Computed values

RPBE//rev-vdW-DF2 run on elementary step SiH3Cl* → SiH2Cl* + H* on the Co/Si-terminated CoSi(100) surface precovered by 0.6 iPr-dad nm⁻², 1.56 nm² cell, iPr-dad: 1,4-diisopropyl-1,4-diazabutadiene (remark: not checked against measurements; it may split as it lands) finished: reaction energy relative to isolated adsorbed species, without coadsorbate interactions = -0.07 eV
r2SCAN+rVV10 run on adsorbate-free Cu(111), reaction SiH3* → SiH2* + H* (further dissociation; following SiH4 → SiH3* + H*; the grafted Si is bonded to three Cu of the surface), surface cell area 0.88 nm² (remark: not checked against measurements) finished: ΔE_rxn = 0.13 eV, reaction energy to the product at the most stable site found = -0.01 eV
rev-vdW-DF2 run on reaction Rh(hfac)(CO)2* + O* → Rh(hfac)(CO)* + CO2* on Rh(100), hfac: hexafluoroacetylacetonate (remark: this method puts whole depositions too far uphill) finished: reaction energy relative to isolated adsorbed species, without coadsorbate interactions = 0.60 eV
r2SCAN+rVV10//rev-vdW-DF2 run on HI dissociation (HI* → H* + I*) on Al/Sc-terminated Al3Sc(111) carrying 6.0 preadsorbed I per square nanometre, 1.16 nm² surface supercell (remark: not checked against measurements) finished: reaction energy relative to isolated adsorbed species, without coadsorbate interactions = -1.38 eV
optB88-vdW//rev-vdW-DF2 run on *CHCCHC → *CCHCC + *H on the Al/Ru-terminated RuAl(110) facet (remark: not checked against measurements) finished: reaction energy relative to isolated adsorbed species, without coadsorbate interactions = 0.05 eV
r2SCAN+rVV10 run on amorphous phase of TeO2, reaction Te-O + NH3 → Te-NH2 + H-O of one molecule with one Te-O bond, one representative site, d(Te–O) = 2.03 Å, ∠Te–O–Te = 123°, attacked Te bound to 4 O, leaving O to 2 Te (remark: this method missed its lab check on reaction energies; a learned potential made the glass; other bonds change too; the attacked bond doesn't fully break; the search may have missed a lower form) finished: overall reaction energy from the free gas molecule and guest-free glass to the product (negative if downhill) = 1.67 eV
PBE0-D3(BJ) on r2SCAN+rVV10 geometries run on amorphous phase of Hf2Si2O5N2, reaction Si-N + HBr → Si-Br + H-N of one molecule with one Si-N bond, one reaction site chosen for its low-lying saddle point, scissile bond 1.78 Å, target Si with a first shell of 2 O and 2 N, leaving N with 1 Si and 3 Hf at 98°, 112° and 136° to the scissile bond (remark: the same calculation in r2SCAN+rVV10 missed its lab check on reaction energies; a learned potential made the glass; other bonds change too; the search is unsure in glasses with a metal) finished: overall reaction energy from the free gas molecule and guest-free glass to the product (negative if downhill) = -0.10 eV
RPBE//rev-vdW-DF2 run on the reaction HI* → H* + I* on Ru/Si-terminated CsCl-type RuSi(110) precovered with 5.1 I per nm², 0.97 nm² cell (remark: not checked against measurements; the layer rearranges into a higher form than its reference, and a lower one may exist) finished: reaction energy relative to isolated adsorbed species, without coadsorbate interactions = -0.21 eV
rev-vdW-DF2 run on *CCHCH2O + *O → *CCHCHO + *OH on Pt(111) (remark: not checked against measurements) finished: reaction energy relative to isolated adsorbed species, without coadsorbate interactions = -0.56 eV
rev-vdW-DF2 on r2SCAN+rVV10 geometries run on hydrogenated amorphous Si network (H12Si108) in which 10% of the atoms are H, reaction Si-Si + HCl → Si-Cl + H-Si of one molecule with one Si-Si bond, at a representative 2.29 Å bond whose attacked Si binds 1 H and 3 Si and whose leaving Si binds 4 Si at 103°, 113° and 123° to the bond (remark: the same calculation in r2SCAN+rVV10 missed its lab check on reaction energies; a learned potential made the glass; other bonds change too; some cells of the glass have a lower form; the attacked bond doesn't fully break) finished: overall reaction energy from the free gas molecule and guest-free glass to the product (negative if downhill) = 0.57 eV
rev-vdW-DF2 run on the reaction CF2C(O)CC(CF3)O* → CF2C(O)CC(CF2)O* + F* on Al/Cu-terminated η2-CuAl(001) (axes b < c < a) (remark: not checked against measurements) finished: reaction energy relative to isolated adsorbed species, without coadsorbate interactions = -1.25 eV
RPBE//rev-vdW-DF2 run on reaction HfH(NH2)(Cp)* → HfH(Cp)* + NH2* on Hf/N-terminated HfN(100) (remark: this method puts whole depositions too far uphill) finished: reaction energy relative to isolated adsorbed species, without coadsorbate interactions = 0.92 eV